formula; space group; system; method; result; measured
FeRuTcO6; C2, #5; -; r2SCAN+U; net magnetization 0.56 μ_B/atom; -
rutile MnF2; P42/mnm; -; r2SCAN+U fit to orders, Monte Carlo; antiferromagnetic ordering temperature T_N by total-energy mapping 59 K; Néel temperature = 70 K (magnetic susceptibility)
Sr2Tc3O8; Cmmm, #65; -; HSE06 hybrid DFT; "calculated minimum direct band gap 2.18 eV; mass density 6.37 g/cm^3; decomposition energy (negative if stable) 65 meV atom⁻¹"; -
(01-11)-oriented CuRhS2 surface; P3m1, #156; -; r2SCAN meta-GGA; surface energy γ 0.56 J m-2; -
Zr3Os4Zn; Im-3m, #229; -; r2SCAN meta-GGA; B0 218 GPa; -
Fe2TiO5; Cmcm; (110) surface; r2SCAN meta-GGA; surface energy γ 0.94 J m-2; -
Fe5Si; P63/mmc, #194; -; r2SCAN meta-GGA; "maximum local magnetic moment 3.05 μ_B; Js 2.03 T; magnitude of the spin polarisation P at the Fermi energy 1 %; FM stabilisation energy against the most favourable competing order 163.4 meV per magnetic atom"; -
CeAgCl6; P21/c, #14; -; r2SCAN+U; B0 18 GPa; -
Th3CdAs2; Cmcm, #63; -; r2SCAN+rVV10; "G 38.9 GPa; E 103 GPa"; -
AgAlTi2O6; C2/m, #12; -; r2SCAN meta-GGA; ΔHf -2.84 eV per atom; -
Cu2SiO4; P4/nmm, #129; -; r2SCAN+U; "maximum local magnetic moment 0.68 μ_B; Js 0.00 T; FM stabilisation energy against the most favourable competing order -32.4 meV per magnetic atom"; -
AuScGeO5; Cc, #9; -; r2SCAN meta-GGA; ΔHf -1.79 eV per atom; -